Simulation summary

## W–4Re strained −1% glide, +0.5% normal
VASP (PBE) with frozen cores results
remark: counted from the easy core
energy of the hard core: 146 meV per b

## La3In (Fm-3m)
GGA-PBE results
magnetic moment: 0.0 μB per atom

## CsNiRu2As3 (Immm)
r2SCAN+rVV10 results
density: 6.02 g/cm³
cohesive energy: 4.48 eV/atom
states at Fermi level: 0.287 per eV per atom

## ErLuNi2I (P63mc)
r²SCAN results
remark: 4f moments left out
largest atomic moment: 0.10 μB
magnetisation: 0.02 T
size of the spin polarisation at Fermi level: 21 %

## (0001) PbS2O6F2 surface (P-3)
r2SCAN+rVV10 results
semilocal electron affinity: 3.64 eV
semilocal ionisation energy: 8.07 eV

## Ca3La8N9H2 (C2/m)
r2SCAN+rVV10 results
states at Fermi level: 0.176 per eV per atom

## corundum iridium sesquioxide
r²SCAN results
shear modulus: 103 GPa
Young's modulus: 273 GPa

## ZnBeS2 (P-4m2)
a fit to the RPA's screening (on r2SCAN's bands) results
inverse range of the screening: 1.31 Å⁻¹